Simulation summary

Compound	Space group	System	Method	Result
YAlCO	P63mc	-	DD-RSH-CAM with spin-orbit coupling	calculated band gap 2.5 eV
Zn2Al2S5	P21	temperature: 300, bands: hse06, carriers: electrons, doping: 19	r2SCAN's bands fitted to HSE06's (without spin-orbit coupling)	band gap of the bands used, in HSE06 4.29 eV
ZrCu8In3	R3m	-	r2SCAN+rVV10	formation energy -0.1 eV/atom
KLaW2O8	C2/m	-	r2SCAN with independent particles and HSE06's gap, where absorption reaches 1 per μm	photon energy at which absorption reaches 1 per μm 5.38 eV